Calculated properties

O6PbRb2Ti2 in I4/mmm, No. 139 by r2SCAN (remark: with most of the surface rearranged) → mean surface energy of the equilibrium shape 0.21 J/m², share of the equilibrium shape on its main form of face 50 %, flatness of the equilibrium shape 1.85, elongation of the equilibrium shape 1, sphericity of the equilibrium shape 0.82, formation energy of a 5 nm particle -2.495 eV per atom
KO4YZr in P-421m, No. 113 by r2SCAN → mean surface energy of the equilibrium shape 0.60 J/m², share of the equilibrium shape on its main form of face 63 %, flatness of the equilibrium shape 3.27, elongation of the equilibrium shape 1, sphericity of the equilibrium shape 0.73, formation energy of a 5 nm particle -3.250 eV per atom
BaPtO3 in Pnma by r2SCAN → mean surface energy of the equilibrium shape 0.74 J/m², share of the equilibrium shape on its main form of face 55 %, flatness of the equilibrium shape 1.11, elongation of the equilibrium shape 3, sphericity of the equilibrium shape 0.80, formation energy of a 5 nm particle -1.631 eV per atom
F2Hf6O11 in P-1, No. 2 by r2SCAN → mean surface energy of the equilibrium shape 0.69 J/m², share of the equilibrium shape on its main form of face 61 %, flatness of the equilibrium shape 3.4, elongation of the equilibrium shape 1.1, sphericity of the equilibrium shape 0.67, formation energy of a 5 nm particle -3.711 eV per atom
S8Ti5 in C2/m, No. 12 by r2SCAN → mean surface energy of the equilibrium shape 0.46 J/m², share of the equilibrium shape on its main form of face 70 %, flatness of the equilibrium shape 1.11, elongation of the equilibrium shape 1.29, sphericity of the equilibrium shape 0.83, formation energy of a 5 nm particle -1.531 eV per atom
ordered Hg0.5Cd0.5Sn0.5Ge0.5As2 in I-4, No. 82, face: (0 0 1) by r2SCAN+rVV10 → mean surface energy of the equilibrium shape 0.60 J/m², flatness of the equilibrium shape 1.04, elongation of the equilibrium shape 1, sphericity of the equilibrium shape 0.96, formation energy of a 5 nm particle 0.080 eV per atom, share of the equilibrium shape on {001} 7 %
ordered CoGe0.25Si1.75 in Fd-3m, No. 227 by r2SCAN → mean surface energy of the equilibrium shape 1.49 J/m², flatness of the equilibrium shape 1, elongation of the equilibrium shape 1, formation energy of a 5 nm particle -0.176 eV per atom
Ag6Cs2Cu44K in P-3m1, No. 164 by r2SCAN → mean surface energy of the equilibrium shape 0.23 J/m², share of the equilibrium shape on its main form of face 85 %, flatness of the equilibrium shape 10.53, elongation of the equilibrium shape 1, sphericity of the equilibrium shape 0.42
P3RbSi11 in P2/m, No. 10 by r2SCAN+rVV10 → mean surface energy of the equilibrium shape 0.71 J/m², share of the equilibrium shape on its main form of face 60 %, flatness of the equilibrium shape 2.77, elongation of the equilibrium shape 1.11, sphericity of the equilibrium shape 0.74, formation energy of a 5 nm particle 0.016 eV per atom
CaGe2O5 in Pbca, No. 61 by r2SCAN (remark: with most of the surface rearranged) → mean surface energy of the equilibrium shape 0.77 J/m², share of the equilibrium shape on its main form of face 43 %, elongation of the equilibrium shape 1.01, sphericity of the equilibrium shape 0.84, formation energy of a 5 nm particle -2.124 eV per atom
Fe5GeY in P4/nmm, No. 129 by r2SCAN → mean surface energy of the equilibrium shape 1.29 J/m², share of the equilibrium shape on its main form of face 50 %, flatness of the equilibrium shape 2.12, elongation of the equilibrium shape 1, sphericity of the equilibrium shape 0.83, formation energy of a 5 nm particle -0.030 eV per atom
BaPd3O7 in R-3 by r2SCAN+rVV10 → mean surface energy of the equilibrium shape 0.86 J/m², share of the equilibrium shape on its main form of face 50 %, flatness of the equilibrium shape 2.73, elongation of the equilibrium shape 1, sphericity of the equilibrium shape 0.79, formation energy of a 5 nm particle -0.889 eV per atom